{"formula": "Na3LiNpO5", "sg": "Cm, #8", "xc": "GGA-PBEsol", "ρ [g/cm³]": 5.297, "nearest-neighbor distance averaged over all atoms [Å]": 2.099, "length of lattice vector a [Å]": 10.14, "unit-cell edge length b [Å]": 4.534, "c [Å]": 7.214, "angle between the a and c axes of the conventional cell [degrees]": 132.0}
{"formula": "Mn2Fe4Co", "sg": "R3m, #160", "xc": "GGA-PBEsol", "remark": "doubtful", "volume [A^3/atom]": 10.2}
{"formula": "Hf3ZrV4C6N2", "sg": "Pm, #6", "xc": "PET-OMAD-S (machine-learned potential)", "bulk elastic modulus [GPa]": 257}
{"formula": "La4GaSn3", "sg": "Pmm2", "case": "Zn substituting for Sn (site 2 of 3), 1 in 12", "xc": "PET-OMAD-S (machine-learned potential)", "substitution energy [eV]": 1.17}
{"formula": "titanite-type CaGe2O5", "sg": "C2/c, #15", "case": "substitutional Mg impurity at the Ge site (4-fold site), 25% Mg-doped", "xc": "r²SCAN", "total magnetization of the cell [μ_B]": 2, "maximum local spin moment [μ_B]": 0.570}
{"formula": "Nb4InGaB2", "sg": "P-6m2, #187", "case": "substitutional Hg impurity at the Ga site, 1 of 4 replaced", "xc": "GGA-PBEsol", "near-Fermi-level density of states (DOS, window half-width ≈ 0.4 eV) [states/eV per atom]": 0.364}
{"formula": "Sc4Ti2Zn7", "sg": "R3m, #160", "xc": "r²SCAN", "near-Fermi-level density of states (DOS, window half-width ≈ 0.4 eV) [states/eV per atom]": 0.818, "spin polarisation in the vicinity of the Fermi level [%]": -7.64, "maximum local spin moment [μ_B]": 1.593}
{"formula": "SrMnF5", "sg": "C2/c, #15", "case": "substitutional O impurity at the F site (site 1 of 3), 1 of 20 replaced", "xc": "r²SCAN", "remark": "not the ground state", "length of lattice vector a [Å]": 9.301, "unit-cell edge length b [Å]": 6.564, "c [Å]": 7.972, "doped-site bond distance d_avg, averaged over the 2 nearest neighbours [Å]": 1.852, "relative variation of the volume per atom [%]": -2.372}